First-principles data

r2SCAN+U gives ZnV3O8 (space group Iba2) (remark: the magnetic order is undecided) a total magnetic moment per atom of 0.08 Bohr magnetons per atom.